Simulation summary

With GGA-PBE, we obtain for μ-Nb7Co6 (uniaxial strain ε = +0.5% along [0001]) an average DOS within approximately ±0.4 eV of the Fermi level of 1.066 states/eV per atom.

With PET-OMat-S (machine-learned potential), we obtain for Hg2Ga in P-62m a ΔHf of 0.1 eV per atom.

With GGA-PBE, we obtain for GeSiN2O in #4 a softest optical mode frequency at q = 0 (negative if unstable) of 155.9 1/cm, an average ε∞ of 3.704 and a n∞ (orientational average) of 1.925.

Calculations on cubic diamond (carbon) ((001) plane strained biaxially by +3.6%) with vdW-DF-cx yield a softest optical mode frequency at q = 0 (negative if unstable) of 1206 1/cm.

With HSE06@PBE, we obtain for SnGe4SiN8 in Pm (-2.4% uniaxial strain along [100], other dimensions held) a computed minimum direct band gap of 3.490 eV.

With GGA-PBE, we obtain for rock-salt YS in Fm-3m (on the lattice of ErS) an average DOS within approximately ±0.2 eV of the Fermi level of 0.473 states/eV per atom and an average Fermi velocity of 8.428 10⁵ m/s.

With GGA-PBEsol, we obtain for V3PdCu3Mg in #99 ((001) plane strained biaxially by -2.4%) a volume of 13 Å³ per atom.

Calculations on MgPb3O4 in #107 ((001) plane strained biaxially by +1.5%) with LDA yield a computed VBM–CBM gap of 2.0 eV.

With HSEsol, we obtain for SrFe2GeO6 in P4/mmm (at 2 GPa) a largest on-site spin moment of 3.349 μ_B.

Calculations on Sn2Ge5Si in #121 with GGA-PBEsol yield a volume of 25 Å³ per atom.

With r²SCAN, we obtain for Co2Cu in #140 a magnetic moment per atom of 1.2 Bohr magnetons per atom.

Calculations on BaSrZr2O6 in Imm2 with SevenNet-l3i5+D3(BJ) (machine-learned potential) yield a volume of 15 Å³ per atom.